Computed values

crystal	space group	system	method	remark	result
TaNbN₂	P3m1, #156	-	PBEsol	-	lattice parameter a 3.137 Å; c lattice constant 6.014 Å; calculated density 9.777 g/cm^3; mean nearest-neighbour distance 1.970 Å
K₃Bi	Fm-3m, #225	under 2 GPa	PBEsol	doubtful	hole conductivity effective mass (directional harmonic mean) 0.302 m_e
PbMn2GeO6	P4mm	-	r²SCAN	-	maximum local spin moment 2.786 μB
CdZn₂SSe₂	Cm, #8	+0.5% strain applied along the [100] axis	PBE	-	V/N 24.2 A^3/atom
Hf₂MoWSi₈	C222, #21	-	PW91	-	N(E) within ~0.4 eV of EF 0.298 states/eV per atom
TiBiFe2O6	R3	at 3 GPa	LAK	-	net magnetic moment μ 0.00 μB/atom
BaSrHf₂O₆	P4/mmm, #123	under +4.5% shear between [110] and [001]	SevenNet-l3i5 (machine-learned potential)	-	strain energy 7.565 meV per atom; shearing stress 3.719 GPa
SnF₂	P4₁2₁2, #92	biaxial ε∥ = +1%, (110) plane	PBE	-	strain energy 0.273 meV per atom; average in-plane stress (tensile positive) 0.211 GPa